Calculated properties

[PET-MAD-S 1.6 (machine-learned potential)] Y3ScAl4Ge4 (yttrium scandium aluminum germanide) (Cm): shear modulus (Hill average) = 54.53 GPa, Young's modulus (Hill average) = 134.4 GPa, highest zone-centre vibration of the computed cell = 319.8 cm⁻¹, energy of mixing from ScAlGe and YAlGe in the Cmcm structure = 10.25 meV/atom, Poisson's ratio (Hill average) = 0.232, longitudinal speed of sound in a polycrystal = 5.603 km/s
[PET-OMAD-S (machine-learned potential)] Sr2ZnSi (strontium zinc silicide) (Amm2): shear modulus (Hill average) = 19.86 GPa, Young's modulus (Hill average) = 49.75 GPa, Poisson's ratio (Hill average) = 0.252, longitudinal speed of sound in a polycrystal = 3.911 km/s, transverse speed of sound in a polycrystal = 2.251 km/s, elastic Debye temperature = 243.8 K
[DFT (PBEsol)] CsCl-type cesium iodide, at 1 gigapascals: shear modulus (Hill average) = 10.39 GPa, Young's modulus (Hill average) = 26.12 GPa, elastic constant C11 = 30.66 GPa, elastic constant C12 = 11.52 GPa, elastic constant C44 = 10.98 GPa [experiment: CsI (CsCl type, Pm-3m) at ambient pressure: shear modulus 7.3 GPa, C11 24.46 GPa (single crystal, 298 K); CsI (Pm-3m) at ambient pressure: C12 6.7 GPa (300 K), C44 6.31 GPa; CsI (cubic, Pm-3m) at ambient pressure: Young's modulus 18 GPa (293 K, polycrystal average from single-crystal data)]
[MACE-MPA-0 (machine-learned potential)] Cd2Zn3Te5 (I-4m2): shear modulus (Hill average) = 15.85 GPa, Young's modulus (Hill average) = 42.08 GPa, elastic constant C11 = 67.03 GPa, elastic constant C12 = 18.45 GPa, elastic constant C13 = 34.72 GPa, elastic constant C33 = 55.61 GPa
[DFT (PBEsol)] RbBaAs (F-43m): shear modulus (Hill average) = 9.32 GPa, Young's modulus (Hill average) = 24.59 GPa, elastic constant C11 = 41.94 GPa, elastic constant C12 = 12.96 GPa, elastic constant C44 = 6.89 GPa
[HSE06 hybrid DFT] InGaS2Te (Cc): shear modulus (Hill average) = 13.64 GPa, Young's modulus (Hill average) = 34.08 GPa, highest zone-centre vibration of the computed cell = 387.2 cm⁻¹, energy of mixing from Ga2S2Te and In2S2Te in the Cc structure = 8.620 meV/atom, Poisson's ratio (Hill average) = 0.250, longitudinal speed of sound in a polycrystal = 3.092 km/s
[DFT (PBEsol)] pilsenite (Bi4Te3) (R-3m): shear modulus (Hill average) = 22.83 GPa, Young's modulus (Hill average) = 57.73 GPa, elastic constant C11 = 75.67 GPa, elastic constant C12 = 23.38 GPa, elastic constant C13 = 30.17 GPa, elastic constant C33 = 52.46 GPa
[PET-MAD-S 1.6 (machine-learned potential)] BaCa3SbTe2Cl (Immm): shear modulus (Hill average) = 20.04 GPa, Young's modulus (Hill average) = 49.83 GPa, highest zone-centre vibration of the computed cell = 180.6 cm⁻¹, Poisson's ratio (Hill average) = 0.243, longitudinal speed of sound in a polycrystal = 3.836 km/s, transverse speed of sound in a polycrystal = 2.234 km/s
[PET-MAD-S 1.6 (machine-learned potential)] Mg3PdZn2 (P4/mmm): shear modulus (Hill average) = 30.58 GPa, Young's modulus (Hill average) = 78.76 GPa, elastic constant C11 = 77.29 GPa, elastic constant C12 = 59.03 GPa, elastic constant C13 = 51.82 GPa, elastic constant C33 = 77.49 GPa
[EAM (force field)] PtAuAg2 (R3m): shear modulus (Hill average) = 35.22 GPa, Young's modulus (Hill average) = 97.06 GPa, elastic constant C11 = 207.8 GPa, elastic constant C12 = 119.3 GPa, elastic constant C13 = 94.42 GPa, elastic constant C33 = 172.3 GPa
[PET-MAD-S 1.6 (machine-learned potential)] ordered In0.5Al0.5Si (P4/mmm): shear modulus (Hill average) = 12.56 GPa, Young's modulus (Hill average) = 35.07 GPa, elastic constant C11 = 80.31 GPa, elastic constant C12 = 67.24 GPa, elastic constant C13 = 39.65 GPa, elastic constant C33 = 65.46 GPa
[DFT (PBEsol)] Ga2AlBAs4 (P3m1): shear modulus (Hill average) = 45.69 GPa, Young's modulus (Hill average) = 114.8 GPa, elastic constant C11 = 137.3 GPa, elastic constant C12 = 48.78 GPa, elastic constant C13 = 36.30 GPa, elastic constant C33 = 192.0 GPa
[DFT-LDA] Ba2SCl2 (P-3m1): shear modulus (Hill average) = 16.55 GPa, Young's modulus (Hill average) = 43.84 GPa, elastic constant C11 = 64.19 GPa, elastic constant C12 = 36.15 GPa, elastic constant C13 = 33.30 GPa
[Stillinger-Weber (force field)] ordered Cd0.2Zn0.8S0.8Te0.2 (R3m): shear modulus (Hill average) = 37.55 GPa, Young's modulus (Hill average) = 99.75 GPa, elastic constant C11 = 170.2 GPa, elastic constant C12 = 80.15 GPa, elastic constant C13 = 62.10 GPa, elastic constant C33 = 133.0 GPa
[DFT (PBEsol)] RuAsP (Pmn21): shear modulus (Hill average) = 129.2 GPa, Young's modulus (Hill average) = 314.9 GPa, Poisson's ratio (Hill average) = 0.218, longitudinal speed of sound in a polycrystal = 6.943 km/s, transverse speed of sound in a polycrystal = 4.168 km/s
[DFT-LDA] Tl2BiAsTe4 (P2/m): shear modulus (Hill average) = 24.24 GPa, Young's modulus (Hill average) = 60.75 GPa, Poisson's ratio (Hill average) = 0.253, longitudinal speed of sound in a polycrystal = 3.020 km/s, transverse speed of sound in a polycrystal = 1.736 km/s, elastic Debye temperature = 182.7 K